Ru at the Σ11 (113)[1-10] symmetric tilt grain boundary in bcc Mo, substituting for Mo, 1.01 solute atoms per nm²
functional: r²SCAN
d_min(Ru-Mo): 2.45 Å
QTAIM (Bader) atomic charge of the Ru solute: -1.00 e
segregation-induced normal expansion of the grain boundary, relative to the undecorated boundary: -0.02 Å